DFT results

With r²SCAN+rVV10, we obtain for H$_2$O/SiO$_2$ (single molecule on a pristine free-standing hexagonal bilayer) (physically adsorbed) a d(COM–sheet mid-plane) of 3.97 angstrom, an angle between the line from the molecule's O to the mean of its H and the normal that points away from the sheet of 115 degrees, a Bader charge of the molecule of -0.01 e, a nearest H–O distance (H in the molecule, O in the sheet) of 2.29 angstrom, a nearest H–Si distance (H in the molecule, Si in the sheet) of 3.11 angstrom and a longest O-H bond length in the molecule of 0.965 Å.

Calculations on N$_2$/porous h-BN (one molecule, free-standing monolayer, one six-atom ring removed, one H on each of the 6 pore-edge atoms) (at the penetration transition state) with r²SCAN+rVV10 yield a d(COM–sheet mid-plane) of 0.15 angstrom, an in-plane distance from the molecule's centre of mass to the defect centre of 0.09 angstrom, an acute angle between the molecule's axis and the sheet's normal of 30 degrees, a Bader charge of the molecule of -0.02 e, a nearest N–H distance (N in the molecule, H in the sheet) of 2.11 angstrom and a N-N bond length in the molecule of 1.099 Å.